{"formula": "AuAl2", "sg": "Fm-3m", "case": "Pd on Au's site, rich limits set by the pure elements or spontaneous vacancies, ignoring other compounds", "xc": "DFT-r2SCAN", "remark": "not checked against measurements", "Pd impurity formation energy in the Au-rich limit, referenced to bulk Pd [eV]": -0.52, "Pd impurity formation energy in the Al-rich limit, referenced to bulk Pd [eV]": -1.97}
{"formula": "Ru₂Al₃", "sg": "#139", "case": "K_Al, lowest-energy inequivalent site, rich limits bounded by the elemental phases or spontaneous vacancy formation, competing compounds not considered", "xc": "PBEsol on r²SCAN geometries", "remark": "not checked against measurements", "K impurity formation energy in the Ru-rich limit, referenced to bulk K [eV]": 5.31, "K impurity formation energy in the Al-rich limit, referenced to bulk K [eV]": 6.43}
{"formula": "molybdenum", "sg": "#229", "case": "Cd_Mo", "xc": "PBEsol on r²SCAN geometries", "remark": "not checked against measurements", "heat of solution of Cd from bulk cadmium [eV]": 1.56}
{"formula": "pentatitanium trisilicide", "sg": "#193", "case": "Ga_Si, chemical potentials bounded by the elemental phases or spontaneous vacancy formation, competing compounds not considered", "xc": "PBEsol on r²SCAN geometries", "remark": "not checked against measurements", "Ga impurity formation energy in the Ti-rich limit, referenced to bulk Ga [eV]": -1.28, "Ga impurity formation energy in the Si-rich limit, referenced to bulk Ga [eV]": 0.96}
{"formula": "added Hf atom in a-TaN", "case": "relaxation started from the biggest holes in the network, averaged over sites", "xc": "RPBE on r²SCAN geometries", "remark": "not checked against measurements; a learned potential made the glass; an estimate, as the glass settled further at some sites", "heat of solution relative to bulk Hf [eV]": -0.45}
{"formula": "nickel monosilicide", "sg": "#62", "case": "Sb_Si", "xc": "DFT-r2SCAN", "remark": "not checked against measurements", "heat of solution of antimony (references: bulk Sb and bulk Si) [eV]": 1.70}
{"formula": "Nb₄N₃", "sg": "#139", "case": "Ag_Nb, lowest-energy inequivalent site, rich limits bounded by the elemental phases or spontaneous vacancy formation, competing compounds not considered", "xc": "optB86b-vdW on r²SCAN geometries", "remark": "not checked against measurements", "Ag impurity formation energy in the Nb-rich limit, referenced to bulk Ag [eV]": 3.45, "Ag impurity formation energy in the N-rich limit, referenced to bulk Ag [eV]": 1.44}
{"formula": "divanadium nitride", "sg": "#162", "case": "Zr_V, chemical potentials bounded by the elemental phases or spontaneous vacancy formation, competing compounds not considered", "xc": "optB86b-vdW on r²SCAN geometries", "remark": "not checked against measurements", "Zr impurity formation energy in the V-rich limit, referenced to bulk Zr [eV]": 0.53, "Zr impurity formation energy in the N-rich limit, referenced to bulk Zr [eV]": -1.11}
{"formula": "Ti2N", "sg": "P42/mnm", "case": "interstitial Ir", "xc": "PBEsol on r²SCAN geometries", "remark": "not checked against measurements; a lower, disordered structure isn't counted", "heat of solution of Ir from bulk iridium [eV]": 4.15}
{"formula": "elemental silver", "sg": "#225", "case": "Nᵢ, lowest-energy site, N coordinated by 6 Ag, N from NH₃ with H₂ released", "xc": "r²SCAN+rVV10 on rescaled r²SCAN geometries", "remark": "the same calculation in r2SCAN missed its lab check on heats of solution", "solution energy without ZPE correction [eV]": 4.05, "energy of solution corrected for zero-point vibrations using r2SCAN frequencies [eV]": 3.60}
{"formula": "an extra Sn atom in amorphous SiO2 with one OH group to six Si", "case": "charge +1, Fermi level at mid-gap, mean over cells' lowest sites", "xc": "HSE06 on r²SCAN geometries", "remark": "not checked against measurements; the glass is a bond-switching model", "solution energy relative to a free Sn atom [eV]": -1.45}
{"formula": "dimolybdenum carbide", "sg": "#60", "case": "In_C", "xc": "DFT-r2SCAN", "remark": "not checked against measurements", "heat of solution of indium (references: bulk In, diamond-phase carbon) [eV]": 7.67}
{"formula": "titanium monosilicide", "sg": "#62", "case": "iodine trapped by the titanium vacancy, I with 6 Si and 4 Ti neighbours, host Si off its lattice sites, vacancy formation included, I from HI releasing H₂, μ_Ti from elemental Ti", "xc": "r²SCAN+rVV10 on rescaled r²SCAN geometries", "remark": "not checked against measurements", "solution energy without ZPE correction [eV]": 6.15, "energy of solution corrected for zero-point vibrations using r2SCAN frequencies [eV]": 6.17}
{"formula": "iron", "sg": "#229", "case": "Bᵢ, ferromagnetic, lowest-energy site, B coordinated by 6 Fe, referenced to B₂H₆ with H₂ released", "xc": "RPBE", "remark": "this method missed its lab check on heats of solution", "solution energy without ZPE correction [eV]": 0.86, "E_sol (with ZPE) [eV]": 0.55}
{"formula": "molybdenum monocarbide", "sg": "#187", "case": "Auᵢ", "xc": "PBEsol on r²SCAN geometries", "remark": "not checked against measurements; it pushes an atom of C off its site", "heat of solution of Au from bulk gold [eV]": 11.15}
{"formula": "copper dialuminide", "sg": "#140", "case": "Cd_Cu", "xc": "optB86b-vdW on r²SCAN geometries", "remark": "not checked against measurements", "heat of solution of cadmium (references: bulk Cd and bulk Cu) [eV]": 1.55}
{"formula": "trimolybdenum silicide", "sg": "#223", "case": "Sb_Mo, chemical potentials bounded by the elemental phases or spontaneous vacancy formation, competing compounds not considered", "xc": "PBEsol on r²SCAN geometries", "remark": "not checked against measurements", "Sb impurity formation energy in the Mo-rich limit, referenced to bulk Sb [eV]": 3.43, "Sb impurity formation energy in the Si-rich limit, referenced to bulk Sb [eV]": 2.93}
{"formula": "ruthenium monosilicide", "sg": "#221", "case": "Co_Si", "xc": "optB86b-vdW on r²SCAN geometries", "remark": "not checked against measurements; a structure wasn't relaxed in its final electronic state; may not be converged with the cell's size", "heat of solution of cobalt (references: bulk Co and bulk Si) [eV]": 1.20}
{"formula": "vanadium aluminum carbide", "sg": "#194", "case": "oxygen trapped by the carbon vacancy, O neighboring 6 V, incl. C vacancy formation, μ_O from H₂O with H₂ as product, μ_C from pure C", "xc": "RPBE on rescaled r²SCAN geometries", "remark": "not checked against measurements", "solution energy without ZPE correction [eV]": 0.99, "energy of solution corrected for zero-point vibrations using r2SCAN frequencies [eV]": 0.79}
{"formula": "tungsten mononitride", "sg": "#221", "case": "helium trapped by the nitrogen vacancy, He next to 5 N, including the vacancy's formation, He taken from He gas, removed N referred to the pure element", "xc": "r²SCAN+rVV10 on rescaled r²SCAN geometries", "remark": "not checked against measurements; a site further from the vacancy may bind it more", "solution energy without ZPE correction [eV]": 4.67, "energy of solution corrected for zero-point vibrations using r2SCAN frequencies [eV]": 4.79}
{"formula": "molybdenum disilicide", "sg": "#139", "case": "boron trapped by the molybdenum vacancy, 4 Si and 3 Mo around B, counting Mo vacancy formation relative to pure Mo, B chemical potential set by its α-rhombohedral phase", "xc": "r²SCAN+rVV10 on rescaled r²SCAN geometries", "remark": "not checked against measurements; vacancy energies converge slowly with the cell's size in this crystal", "solution energy without ZPE correction [eV]": 5.51}
{"formula": "a-SnO₂", "case": "one H2 molecule, lowest-energy site in one cell, centered 1.91 Å from the nearest atom of the pristine glass, shortest contact H–O 1.84 Å", "xc": "rev-vdW-DF2 on r²SCAN+rVV10 geometries", "remark": "not checked against measurements; a learned potential made the glass; for the intact gas, which may also react with the glass", "E_sol (vs. free gas, < 0 if bound) [eV]": 0.47}
{"formula": "rhodium silicide", "sg": "#62", "case": "K_Rh", "xc": "PBEsol on r²SCAN geometries", "remark": "not checked against measurements", "heat of solution of potassium (references: bulk K and bulk Rh) [eV]": 6.10}
{"formula": "rhodium aluminide", "sg": "#221", "case": "Cu_Rh", "xc": "RPBE on r²SCAN geometries", "remark": "not checked against measurements", "heat of solution of copper (references: bulk Cu and bulk Rh) [eV]": 1.99}
{"formula": "Ni₂Al₃", "sg": "#164", "case": "vanadium on the Al site, lowest-energy inequivalent site, rich limits bounded by the elemental phases or spontaneous vacancy formation, competing compounds not considered", "xc": "optB86b-vdW on r²SCAN geometries", "remark": "not checked against measurements", "V impurity formation energy in the Ni-rich limit, referenced to bulk V [eV]": 0.66, "V impurity formation energy in the Al-rich limit, referenced to bulk V [eV]": 1.69}
{"formula": "added Ni atom in a-La₂O₃", "case": "q = +1, midgap Fermi level, mean over the most stable site in each supercell", "xc": "DD-PBE0 on r²SCAN geometries", "remark": "not checked against measurements; a learned potential made the glass; the glass settled further in some cells", "solution energy relative to a free Ni atom [eV]": -3.69}
{"formula": "ScAl", "sg": "#221", "case": "Mn_Sc", "xc": "PBEsol on r²SCAN geometries", "remark": "not checked against measurements", "heat of solution of manganese (references: bulk Mn and bulk Sc) [eV]": 1.24}
{"formula": "TiAlN2", "sg": "I41/amd", "case": "Sb on Al's site, an ordered alloy", "xc": "DFT-r2SCAN", "remark": "not checked against measurements", "heat of solution of antimony (references: bulk Sb and bulk Al) [eV]": 7.67}
{"formula": "ZrN", "sg": "Fm-3m", "case": "Rh on N's site", "xc": "DFT-r2SCAN", "remark": "not checked against measurements", "Rh impurity formation energy, referenced to bulk Rh and N₂ [eV]": 5.80}
{"formula": "added Ga atom in a-Zn₂SiO₄", "case": "q = +3, midgap Fermi level, mean over the most stable site in each supercell", "xc": "PBEsol on r²SCAN geometries", "remark": "not checked against measurements; a learned potential made the glass", "heat of solution relative to bulk Ga [eV]": -1.63, "solution energy relative to a free Ga atom [eV]": -4.70}
{"formula": "added Ga atom in a-Ta₂O₅", "case": "q = +3, midgap Fermi level, mean over the most stable site in each supercell", "xc": "HSE06 on r²SCAN geometries", "remark": "not checked against measurements; a learned potential made the glass", "solution energy relative to a free Ga atom [eV]": -5.67}
{"formula": "tantalum diboride", "sg": "#191", "case": "oxygen trapped by the boron vacancy, 1 B in the O coordination shell, counting B vacancy formation relative to pure B, O supplied by H₂O with loss of H₂", "xc": "r²SCAN+rVV10 on rescaled r²SCAN geometries", "remark": "not checked against measurements; the real crystal is probably full of vacancies, unlike this ideal one", "solution energy without ZPE correction [eV]": 2.77, "energy of solution corrected for zero-point vibrations using r2SCAN frequencies [eV]": 2.57}